Crystal  Space group  Method  Remark  Result
NiPd$_{3}$Ga$_{4}$ intermetallic  R3, #146  DFT (r2SCAN)  -  reflectance at 450 nm 53 %; reflectance at 550 nm 59 %; reflectance at 633 nm 59 %; reflectance at 650 nm 58 %
RbBrF6  R-3m  DFT (r2SCAN)  -  effective mass of electrons 5.50 mₑ
calcium bismuth sulfide CaBi$_{2}$S$_{4}$  R$\bar{3}$m, #166  hybrid DFT (HSE06)  -  computed band gap 1.86 eV
La$_{3}$Mg$_{7}$Al$_{4}$ intermetallic  C2/m, #12  DFT (r2SCAN)  -  Re ε$_{r}$ at 633 nm wavelength -5.7; Im(ε) at 633 nm 22
(NO$_{2}$)BF$_{4}$  P2$_{1}$/c, #14  r2SCAN+rVV10 shifted to the HSE06 gap  -  E$_{onset}$ (direct absorption, α = 1/μm) 5.95 eV; computed offset of the absorption onset above the band gap 0.01 eV; E$_{onset}$ (direct absorption, α = 10/μm) 6.10 eV; optical absorption coefficient for vertical transitions at a wavelength of 589 nm 0.00 per μm; ideal solar cell efficiency η (thickness L = 0.5 μm, direct absorption) 0.0 %
Y4AuGa3  Pmm2  DFT (r2SCAN)  -  spectral extent of optical hyperbolicity 0.00 eV; average interband ε₂ between 800 and 2500 nm 33
magnesium manganese iron carbide MgMn$_{2}$FeC  P4/mmm, #123  DFT (r2SCAN)  -  bare plasma frequency ω$_{pl}$ 2.16 eV; rms electron group velocity at E$_{F}$ 2.15 ×10⁵ m/s; ρ·λ 25.0 ×10⁻¹⁶ Ω m²; lowest plasma frequency ω$_{p}$ 2.10 eV; maximum plasma frequency 2.19 eV; ρλ product along the best axis 24.7 ×10⁻¹⁶ Ω m²
rubidium sodium tungsten sulfide RbNaWS$_{4}$  P2$_{1}$/m, #11  r2SCAN+rVV10  -  V/N 27.5 Å³ per atom
La3Fe4Si4  I-43m  DFT (r2SCAN)  -  bare plasma frequency ω$_{pl}$ 1.29 eV; rms electron group velocity at E$_{F}$ 1.07 ×10⁵ m/s; ρ·λ 37.5 ×10⁻¹⁶ Ω m²
SrCaZn intermetallic  I4mm, #107  DFT (r2SCAN)  -  reflectance at 450 nm 51 %; reflectance at 550 nm 75 %; reflectance at 633 nm 73 %; reflectance at 650 nm 73 %
MgAg$_{6}$Ga$_{8}$ intermetallic  R$\bar{3}$, #148  DFT (r2SCAN)  -  DOS(E$_{F}$) 0.29 per eV per atom
Mg$_{6}$ZnGa$_{2}$ intermetallic  C2/m, #12  DFT (r2SCAN)  metallic, and in good metals electrons carry most of the heat  bulk-to-shear modulus ratio 3.98; longitudinal elastic wave velocity (v$_{l}$) 4.38 km s⁻¹; transverse wave speed c$_{T}$ 1.90 km s⁻¹; average speed of sound 2.15 km s⁻¹; Debye temperature 237 K; theoretical minimum κ$_{L}$ 0.63 W/m-K
C$_{24}$H$_{26}$Co  P$\bar{1}$, #2  r2SCAN+rVV10  -  electron density-of-states effective mass 4.5 mₑ; 300 K effective density of conduction-band states N$_{C}$ 2.4e+20 per cm³; ΔE to next CB (same spin) 0.44 eV; ΔE from CBM to opposite-spin CBM 0.05 eV; hole effective mass m$_{p}$* 7.2 mₑ; valence-band density-of-states effective mass 4.5 mₑ
strontium platinum aluminum phosphide Sr$_{2}$Pt$_{6}$AlP  R$\bar{3}$m, #166  DFT (r2SCAN)  -  interband imaginary permittivity ε″ at 3 eV 14; interband imaginary permittivity ε″ at 5 eV 4.8
thallium chromium vanadium selenide Tl$_{2}$Cr$_{2}$VSe$_{6}$  C2/m, #12  DFT (r2SCAN)  -  Cr magnetic moment 2.91 μ_B; V magnetic moment 1.68 μ_B
Ti$_{4}$VCo$_{3}$ intermetallic  Pmmm, #47  r2SCAN+SOC  -  V orbital moment for magnetization along the a axis -0.018 μ_B; m$_{orb}$(V) for M ∥ b -0.017 μ_B